Calculated properties

formula	system	method	remark	log10 of the binding constant at 25 °C
aqueous [Ru(C$_{3}$H$_{2}$O$_{4}$)$_{2}$(H$_{2}$O)$_{2}$]⁻ + C$_{3}$H$_{2}$O$_{4}$²⁻ ⇌ [Ru(C$_{3}$H$_{2}$O$_{4}$)$_{3}$]³⁻ + 2 H$_{2}$O	ligand, in any protonation state: malonate	PBE0-D3(BJ)/SMD//B3LYP-D4 with 12 explicit outer waters	the same calculation in ωB97M-V/SMD missed its lab check; the method's mean absolute error on like measurements is 3.3 log units	1.3